When Sn on S's site in 2H-WS2 (P63/mmc) is calculated with HSE06, the zero-phonon transition energy for electron capture by the q = 0 defect is 0.92 eV, the relaxation energy E_rel (electron capture, initial charge 0) is 0.15 eV, the average phonon energy for electron capture in charge state 0 is 20 meV, the S (Huang–Rhys, lower bound) for e⁻ capture at q = 0 is 7.5, the configuration-coordinate crossing-point barrier for electron capture by the 0 charge state is 0.96 eV and the Eem (radiative e⁻ capture, initial charge 0) is 0.77 eV.
We ran r²SCAN+rVV10 on YMo6Te8 (R-3, No. 148) and found that its calculated band gap with SOC is 0.00 eV.